compound & symmetry & system & method & result \\
\hline
TaWTe4 & P-6m2 & -3% biaxial strain in the (0001) plane & r2SCAN meta-GGA & density of states within about 0.2 eV of the Fermi level 0.597 states/eV per atom \\
wurtzite InAs & P63mc & - & DFT (PBEsol) & lowest optical phonon at the zone centre (negative if imaginary) 37.87 cm⁻¹ \\
orthorhombic W₃Ag & #65 & P = 4.5 GPa & r²SCAN+rVV10 & volume 15.7 Å³ per atom \\
hexagonal WMoS₂Se₂ & #187 & (0001) in-plane biaxial strain of -3.6% & rev-vdW-DF2 & strain normal to the (0001) plane 1.645 % \\